At the r2SCAN level, alpha-CaAlF5 [No. 15] shows an E_form of -4.03 eV/atom.
According to HSE06, triclinic GdVSb17As5S36 [No. 1] has a calculated E_g of 1.96 eV.
According to r2SCAN+U, monoclinic AgPd7O12(10-1) [No. 10] has a γ_surf of 1.24 J/m^2.
According to r2SCAN, trigonal Zr6Co5As7 [No. 156] has an E_form of -0.80 eV/atom.